Simulation summary

the reaction Rh(cod)(Cp)* → Rh(cyclo[CH2CH2CHCHCH2CHCHCH])(Cp)* + H* on Rh(211) precovered with 11.2 H per nm² (1.78 nm² cell, cod: 1,5-cyclooctadiene) was studied in rev-vdW-DF2 (remark: this method missed its lab check on clean surfaces' barriers; an adsorbate's ring lies on the surface, and has nearly left its metal; the barrier may be too high, as the path starts above the reactants' lowest state), where its E$_{a}$ from the adsorbed reactant equals 0.65 eV.
The reaction N-H* + SiH3Cl → N-SiH3* + HCl (first ligand exchange) on NH$_{2}$/NH-terminated β-Si$_{3}$N$_{4}$(0001) (6.0 and 6.0 nm⁻², respectively) (1.50 nm² cell) was studied in r2SCAN+rVV10, where its slab HOMO energy vs. vacuum before reaction equals -4.24 eV, its vacuum-referenced LUMO level of the slab prior to the reaction equals -0.54 eV, its vacuum-aligned highest occupied eigenvalue of the slab in the final state without any gas-phase product equals -4.53 eV and its slab LUMO energy relative to vacuum after the reaction step (any gaseous product removed) equals -0.65 eV.
Within r2SCAN, the V_Nb–Cl complex in hexagonal NbB$_{2}$ (P6/mmm, #191) (Cl next to 10 B and 2 Nb) (remark: the real crystal is probably full of vacancies, unlike this ideal one) is found to have a d$_{min}$(Cl-B) of 2.21 Å, a d$_{min}$(Cl-Nb) of 2.46 Å and a Cl offset from the closest perfect-lattice Nb position (a vacancy) of 0.74 Å.
Within HSE06, In on Hf's site next to N on O's site in monoclinic HfO2 (P21/c) (charge +1, spin 1/2, on the O site with 3 Hf at a mean 2.08 Å, about C1 symmetry, nucleus: In with 6 O at 2.09 to 2.31 Å, part of the defect, 3.1 Å from the atom with the most spin) (remark: the isotropic part lacks core polarization) is found to have an isotropic part of the ¹¹⁵In hyperfine interaction of 1.51 MHz and an axial hyperfine parameter b for indium-115 (with A∥ = a + 2b) of 0.45 MHz.
SiH3N(CH3)2 adsorbed on Co/Si-terminated CoSi(100) precovered with 2.6 acac per nm² (1.56 nm² cell, acac: acetylacetonate) was studied in rev-vdW-DF2 (remark: it may split as it lands), where its adsorbate net charge from Bader charge analysis equals 0.00 e, its work-function difference between the surface with and without the adsorbate equals 0.04 eV and its highest unscaled harmonic adsorbate frequency ω$_{max}$ equals 3007 1/cm.
Within RPBE//r2SCAN+rVV10, the removal of one surface atom as SiBr2(g) on Br/Si(111), coverage 10.4 Br nm⁻², adsorbed on the clean 2×2 adatom/rest-atom reconstruction (1.53 nm² cell) (remark: not checked against measurements; a rebuilt layer, which a real surface needn't reach; an upper bound) is found to have an E$_{rem}$, lowest value among the sites found, any ligands sourced from the surface of 0.78 eV.
Within rev-vdW-DF2, the band of the skeletal bend at CH bonded to two C and Ru (mixed with the bend of CH bonded to two C and Ru; skeletal bend at Ru bonded to 10 C; the higher in wavenumber of 2 such; one mode per cell) at the reacting site after the step RuCp2 → C10H9Ru* + H* (RuCp2 dissociates at a C-H bond of a ring) on Ir(111), with a quarter layer of O in fcc hollows (2×2) (1.0 nm² cell) (remark: not checked against measurements; the product may have lower forms) is found to have a per-cell infrared absorption intensity for light polarized normal to the surface of 0.3 km/mol.
A Sc-for-In substitution (ScIn) in monoclinic ordered In$_{0.125}$Al$_{0.875}$N (Cm, #8) (an ordered alloy) was studied in HSE06, where its stable dopant charge state q (the only one) equals 0.00 e.
a near-interface O vacancy in HfO$_{2}$/SiO$_{2}$/strained Si$_{0.75}$Ge$_{0.25}$(001) (in-plane lattice constant of Si) (0.7 Å into the amorphous SiO2 from interface 1, the upper (001) face of Si0.75Ge0.25 against SiO2, total charge 0, reaction: Si-Si + HF → Si-F + H-Si) was studied in r2SCAN + harmonic transition-state theory (remark: one path at one site in one model; the products have a lower arrangement; only H's modes are counted; no tunnelling; not checked against measurements), where its H/D KIE for the reverse step at 125 °C equals 2.6 and its H/D KIE for the reverse step at 400 °C equals 1.9.
Mg on Ga's site next to Mn on Ga's site in wurtzite GaN (P63mc) (charge +1, spin 1, about Cs symmetry, nucleus: Ga with 4 N at 1.92 to 2.04 Å, 3.2 Å from the atom with the most spin, mean of 2 alike) was studied in DD-PBE0 on HSE06 geometries (remark: the isotropic part lacks core polarization), where its A$_{iso}$(⁶⁹Ga) equals 24.9 MHz and its dipolar hyperfine coupling T(⁶⁹Ga) (A∥ = A$_{iso}$ + 2T) equals 2.00 MHz.
Within PBE0-D3(BJ)/SMD//B3LYP-D4, the cleavage of the Si–O bond by aqueous OH⁻ in the Si(OH)F$_{2}$-OSiH$_{3}$ cluster model of SiO$_{2}$ (no further explicit waters, etchant at 1 mol/L, associative path) (remark: this method missed its lab check; with so few waters the separated reactants lie too high, so the etchant seems too reactive) is found to have a reactant-complex free energy at 25 °C, referenced to the free reactants of -87.9 kJ mol⁻¹, a Gibbs free energy of the first transition state (Si-O bond formation and H transfer) relative to the separated reactants at 25 °C of -13.4 kJ mol⁻¹, a Gibbs free energy of the intermediate (adduct) relative to the separated reactants at 25 °C of -108.9 kJ mol⁻¹, a ΔG of TS2 vs. separated reactants (Si–O cleavage, 25 °C) of -44.8 kJ mol⁻¹ and a ΔG(separated reactants → product complex) at 25 °C of -79.6 kJ mol⁻¹.
Within r2SCAN+rVV10, an NbOI2-type monolayer of NbOF2 (uniform polarization reversal at fixed lattice) (remark: not checked against measurements) is found to have a polarisation switching barrier of 2.45 meV per 8-atom cell.
Within r2SCAN+rVV10, the reaction O-H* + SnI4 → O-SnI3* + HI (first ligand exchange) on hydroxylated bixbyite In2O3(111), with 3.4 bridging OH per nm² (1.78 nm² cell) (remark: not checked against measurements) is found to have an adsorption energy prior to reaction, negative for binding of -1.74 eV, an energy change on going from the separated reactants to the separated products of 0.11 eV, a reaction energy ΔE, separated reactants → separated products, at the most favorable site found of -0.29 eV, a reaction energy ΔE, separated reactants → adsorbed products (before desorption) of -0.31 eV and a product desorption energy of 0.42 eV.
Within HSE06 on r2SCAN+rVV10 geometries, 2H-WS$_{2}$ (P63/mmc) with 6.25% of the S atoms replaced by Cl (2.3×10²¹ cm⁻³) (bulk layered crystal, periodic array of neutral dopants, at the undoped r2SCAN+rVV10 lattice, site symmetry 3m, no spin-orbit coupling) (remark: not checked against measurements; another form is close in energy, and other methods may prefer it) is found to have a ΔE$_{V}$ on doping (host-core aligned) of -0.083 eV, a valence-band-edge spectral weight after doping of 96 %, a percentage contribution of chlorine to the valence band maximum (VBM) of 0.5 %, a ΔE$_{CBM}$ (doped minus undoped, host cores aligned) of -0.321 eV, a CBM spectral weight of 78 % and a Cl character of the CBM of 4.3 %.
Within r2SCAN-D4/SMD//B3LYP-D4, the aqueous reaction with reactants NH$_{2}$OH and SiH(SiH$_{3}$)$_{2}$(OSiH$_{3}$) and products SiH(ONH$_{2}$)(SiH$_{3}$)(OSiH$_{3}$) and SiH$_{4}$ (undissociated molecules at 1 mol/L in pure water, no explicit solvent) (remark: checked against only a few measurements) is found to have a ΔG at 25 °C of -93.6 kJ mol⁻¹.
An O atom (bonded to C and Si) of intact adsorbed (3-aminopropyl)triethoxysilane on Mo(110) (clean surface) (coverage 0.65 per nm²) was studied in r2SCAN on r2SCAN+rVV10 geometries (remark: the hole is probably overscreened in this small cell; a charge-transfer final state, so the main line may lie higher), where its O Bader charge (core-hole state, incl. hole charge) equals -0.80 e and its core-hole-induced increase in the adsorbate's Bader electron count (overestimates CT) equals 0.52.
Within r2SCAN, an O atom (bonded to 1 In, 1 Ga and 1 Zn; 2.83 Å from the defect) at an O vacancy (charge 0; the missing O was bonded to 1 In and 2 Ga; nearest metals Ga at 1.8 Å, In at 1.8 Å, Ga at 2.6 Å, Ga at 3.3 Å and Ga at 3.3 Å) in amorphous In-Ga-Zn oxide (In:Ga:Zn = 1:4:1) (remark: such values missed their lab check; a learned potential made the glass) is found to have a ¹⁷O C_Q of 5.52 MHz and a η (EFG) of 0.51.
one Br atom on free-standing pristine monolayer 1H-WS2 was studied in transition-state theory on rev-vdW-DF2 on r2SCAN+rVV10 geometries (remark: not checked against measurements; bonds of the sheet break open; new bonds form within the sheet; the atom probably desorbs more easily than it passes; rough, by a factor of ten or more; no tunnelling), where its log10 k (k in s⁻¹) for crossing the sheet's penetration barrier at 25 °C, starting from the landing site equals -147.4 and its log10 k (k in s⁻¹) for crossing the sheet's penetration barrier at 400 °C, starting from the landing site equals -59.2.
Within r2SCAN with half a core hole, the O atom (of those within 4 Å) whose 1s level changes most at an O vacancy (charge +2) in amorphous indium gallium zinc oxide with an atomic ratio of In:Ga:Zn = 10:1:1 (remark: such values missed their lab check; a learned potential made the glass; some sites aren't minima in HSE06; some sites include a lasting rearrangement of the glass) is found to have an O K-edge XANES onset at 0.25 Mb (mean of the 8 sites with 3 In and 1 Zn nearest neighbours, broadened by 1 eV, energy scale aligned to the measured ZnO peak) of 531.02 eV, a photon energy at which the O K-edge absorption cross-section rises to 0.25 Mb (mean of the 10 sites where the absorber is bonded to 4 In, 1 eV broadening, calibrated on the experimental ZnO peak) of 531.13 eV, a normalized first moment of the O K-edge absorption spectrum over 528–548 eV (1 eV broadening, calibrated to the measured ZnO peak, 33-site average) of 538.30 eV, a centroid energy E$_{c}$ of the O K-edge X-ray absorption spectrum (integration window 528–548 eV, 1 eV broadening, measured ZnO peak as energy calibrant, smallest value for 33 sites) of 537.62 eV, a centre of gravity of the oxygen K-edge X-ray absorption from 528 to 548 eV, with 1 eV broadening and the energy scale set by the measured ZnO peak, largest of 33 site values of 538.74 eV and a 1σ spread of the O K-edge absorption centroid over 33 sites of 0.30 eV.
The O-Zr pair ($\mathrm{O_{i}}$–$\mathrm{Zr_{Si}}$) in α-quartz SiO$_{2}$ (P3$_{2}$21, #154) (net spin 2 μB at charge +2 and 1 μB at charge +1) was studied in DD-r2SCAN (remark: it has rearranged away from the named sites; such values missed their lab check), where its reorganization energy in charge state +2, from the optimized geometry of charge state +1 equals 2.74 eV and its reorganization energy in charge state +1, from the optimized geometry of charge state +2 equals 2.15 eV.
The F-Al pair (FO–AlZr) in ordered Hf$_{0.5}$Zr$_{0.5}$O$_{2}$ (Pc, #7) (polar orthorhombic phase, Hf and Zr in alternate (001) planes, charge -1, spin 1/2, on the O site with 1 Hf and 2 Zr at a mean 2.11 Å, about C1 symmetry, nucleus: Hf with 7 O at 2.05 to 2.25 Å, 3.44 Å from the atom with the most spin) was studied in r2SCAN on HSE06 geometries, where its Voronoi spin population of the atom equals 0.019 electrons.
Within r2SCAN with semicore states, a Ga atom (bonded to 4 O at 1.81 to 1.90 Å) in a-Ga-Zn-O (cation ratio Ga:Zn = 5:1) (defect-free, quenched sample 8) (remark: such values missed their lab check; a learned potential made the glass) is found to have a ⁷¹Ga quadrupolar coupling constant C_Q of -19.8 MHz.
Within LDA, perovskite LaLuO3 ((111) film at -2% biaxial strain, space group P21/c, pseudocubic axes a ≤ b ≤ c, single domain at 0 K and fixed strain) (remark: not checked against measurements) is found to have an orientationally averaged static dielectric constant of 27.3, a total (electronic + ionic) out-of-plane dielectric constant of 28.1, a static ε$_{r}$ (E ∥ a) of 30.8, an ε$_{b}$(0) of 25.6 and a zero-frequency relative permittivity for E ∥ c of 25.6.
Within HSE06 on r2SCAN geometries, an In atom (bonded to 6 O; 3.71 Å from the defect) at an O vacancy (charge +2; the missing O was bonded to 2 In and 2 Zn; nearest metals Zn at 2.1 Å, In at 2.3 Å, Zn at 2.5 Å, In at 3.0 Å and In at 3.6 Å) in amorphous In-Zn oxide (In:Zn = 1:1) (remark: such values missed their lab check, which had only other elements; a learned potential made the glass; includes a lasting rearrangement of the glass) is found to have a quadrupole coupling constant C_Q of ¹¹⁵In of 163 MHz.